DFT results

CH3OH* → CH2OH* + H*, Ru(10-15), 2.4 Me-amd nm⁻² precoverage, 1.69 nm² cell, Me-amd: N,N'-dimethylacetamidinate
functional: harmonic transition-state theory on optB88-vdW//rev-vdW-DF2
remark: the same calculation in rev-vdW-DF2 missed its lab check on clean surfaces' barriers; any barrier to entering the layer is left out
log10 of the reaction probability per collision from the gas (300 °C, if the layer doesn't block it): -3.1

reaction Rh(C2H4)2(acac)* → Rh(C2H4)2* + acac* on Rh(111) precovered with 10.2 Si per nm², 1.57 nm² cell, acac: acetylacetonate
functional: harmonic transition-state theory on optB88-vdW//rev-vdW-DF2
remark: the same calculation in rev-vdW-DF2 missed its lab check on clean surfaces' barriers; the saddle has no imaginary mode on a rigid slab; the surface itself rearranges; may be too fast, as any rise to the separated fragments isn't counted
log10 of the reaction probability per collision from the gas (300 °C): 0.0

the reaction Si2Cl6* → 2 SiCl3* on Co/Si-terminated CoSi(100) precovered with 3.4 CO per nm², 1.17 nm² cell
functional: harmonic transition-state theory on optB88-vdW//rev-vdW-DF2
remark: the same calculation in rev-vdW-DF2 missed its lab check on clean surfaces' barriers; any barrier to entering the layer is left out; only an estimate, as no saddle converged; may be too fast, as any rise to the separated fragments isn't counted
log10 of the reaction probability per collision from the gas (300 °C, if the layer doesn't block it): -3.0

elementary step SiH(CH3)3* ⟶ Si(CH3)3* + H* on an Ir(111) surface precovered with hexafluoroacetylacetonate at 1.9 nm⁻², 1.61 nm² cell, hfac: hexafluoroacetylacetonate
functional: harmonic transition-state theory on r²SCAN+rVV10//rev-vdW-DF2
remark: the same calculation in rev-vdW-DF2 missed its lab check on clean surfaces' barriers; any barrier to entering the layer is left out; may be too fast, as any rise to the separated fragments isn't counted
log10 of the reaction probability per collision from the gas (300 °C, if the layer doesn't block it): 0.0

the reaction EtCpH* → (EtCp)* + H* on Ni/Si-terminated NiSi(111) precovered with 1.9 (EtCp) per nm², 1.54 nm² cell, EtCpH: 1-ethylcyclopentadiene
functional: harmonic transition-state theory on r²SCAN+rVV10//rev-vdW-DF2
remark: the same calculation in rev-vdW-DF2 missed its lab check on clean surfaces' barriers; any barrier to entering the layer is left out
log10 of the reaction probability per collision from the gas (300 °C, if the layer doesn't block it): 0.0

the reaction IrCl(CO)3* → Ir(CO)3* + Cl* on Al/Ir-terminated IrAl(110) precovered with 5.9 Cl per nm², 1.02 nm² cell
functional: harmonic transition-state theory on r²SCAN+rVV10//rev-vdW-DF2
remark: the same calculation in rev-vdW-DF2 missed its lab check on clean surfaces' barriers; the layer rearranges into a higher form than its reference, and a lower one may exist; the barrier may be far too high, as the top wasn't joined to the reactant; no saddle, as the path falls straight to the products; may be too fast, as any rise to the separated fragments isn't counted
log10 of the reaction probability per collision from the gas (300 °C, if the layer doesn't block it): 0.0

bond scission in Mo(C6H6)(CO)3* to give Mo(C6H6)(CO)2* and CO* on Mo(110) with a pre-existing NH adlayer of density 9.1 nm⁻², supercell area of 1.75 nm²
functional: harmonic transition-state theory on optB88-vdW//rev-vdW-DF2
remark: the same calculation in rev-vdW-DF2 missed its lab check on clean surfaces' barriers; the barrier may be too high, as the path starts above the reactants' lowest state; counts from the reactant's rearranged layer; the top may be too high, as its layer is in a higher form than the reactant's; may be too fast, as any rise to the separated fragments isn't counted
log10 of the reaction probability per collision from the gas (300 °C, if the layer doesn't block it): 0.0

SiHCl3* → SiCl3* + H* on Br-precovered, Si-terminated Mo3Si(110) (7.4 Br/nm²), supercell area of 1.35 nm²
functional: harmonic transition-state theory on RPBE//rev-vdW-DF2
remark: the layer rearranges into a higher form than its reference, and a lower one may exist; DFT didn't follow the whole path; may be too fast, as any rise to the separated fragments isn't counted
log10 of the reaction probability per collision from the gas (300 °C, if the layer doesn't block it): -28.5

reaction Sc(N(CH3)2)3* → Sc(CH3NCH2)(N(CH3)2)2* + H* on Al/Sc-terminated Al3Sc(111) precovered with 10.3 H per nm², supercell area of 2.03 nm²
functional: harmonic transition-state theory on rev-vdW-DF2
remark: this method missed its lab check on clean surfaces' barriers; may be too fast, as any rise to the separated fragments isn't counted
log10 of the reaction probability per collision from the gas (300 °C, if the layer doesn't block it): 0.0

dissociation of adsorbed SiH3N(CH3)2 into adsorbed SiH2N(CH3)2 and H on Mo-covered, Si-terminated tetragonal MoSi2(112) (19.4 Mo nm⁻²), supercell area of 1.24 nm²
functional: harmonic transition-state theory on r²SCAN+rVV10//rev-vdW-DF2
remark: the same calculation in rev-vdW-DF2 missed its lab check on clean surfaces' barriers; the surface itself rearranges; the layer rearranges into a lower form than its reference; the barrier may be far too high, as the top wasn't joined to the reactant; no saddle, as the path falls straight to the products; may be too fast, as any rise to the separated fragments isn't counted; further bonds break past the saddle
log10 of the reaction probability per collision from the gas (300 °C): 0.0